Computed values

When Ge on Al's site next to a vacancy of Al in wurtzite AlN in P63mc (charge +1, spin 3/2, about Cs symmetry, nucleus: N with 3 Al at 1.88 to 1.89 Å, with the most spin, mean of 2 alike) is calculated with HSE, the isotropic ¹⁴N hyperfine coupling a is 9.53 MHz, the axial ¹⁴N hyperfine coupling b (A∥ = a + 2b) is 12.4 MHz, the quadrupole coupling eQVzz/h of ¹⁴N is 5.53 MHz, the field-gradient asymmetry η is 0.04, the net spin on the atom (in its Voronoi cell) is 0.829 electrons and the net s spin on the atom (in its PAW sphere) is 0.020 electrons. We ran PBEsol on HSE06 geometries on a pair made of carbon substituting for nitrogen and a hydrogen interstitial defect in h-BN (at the measured lattice, charge -1, spin 1/2, about C3v symmetry, nucleus: N with 3 B at 1.43 to 1.48 Å, 2.3 Å from the atom with the most spin, mean of 3 alike) (remark: this charge is never the stable one) and found that its isotropic ¹⁴N hyperfine coupling a is 2.72 MHz, its axial ¹⁴N hyperfine coupling b (A∥ = a + 2b) is 0.81 MHz, its quadrupole coupling eQVzz/h of ¹⁴N is -0.37 MHz and its net spin on the atom (in its Voronoi cell) is 0.018 electrons. When a pair made of lithium substituting for gallium and tin substituting for gallium in wurtzite GaN in P6$_3$mc (charge 0, spin 1/2, about C1 symmetry, nucleus: N with 4 Ga at 1.95 Å, 2.99 Å from the atom with the most spin) is calculated with DD-PBE0 on HSE06 geometries, the isotropic ¹⁴N hyperfine coupling a is 3.70 MHz, the axial ¹⁴N hyperfine coupling b (A∥ = a + 2b) is 2.83 MHz, the quadrupole coupling eQVzz/h of ¹⁴N is 0.21 MHz and the net spin on the atom (in its Voronoi cell) is 0.050 electrons. We ran PBEsol on HSE06 geometries on palladium substituting for silicon in β-Si$_3$N$_4$ (charge -3, spin 1/2, about C1 symmetry, nucleus: N with 2 Si at 1.65 Å and 1 Pd at 2.13 Å, 2.13 Å from the atom with the most spin) and found that its isotropic ¹⁴N hyperfine coupling a is 46.9 MHz, its axial ¹⁴N hyperfine coupling b (A∥ = a + 2b) is 7.96 MHz, its quadrupole coupling eQVzz/h of ¹⁴N is -2.06 MHz and its net spin on the atom (in its Voronoi cell) is 0.170 electrons.